Computed values

Sr6SnGeO2 [Pmma, orthorhombic], 2/2 SL / PBEsol / mean interatomic distance between germanium and its 12 nearest neighbouring atoms: 3.548 Å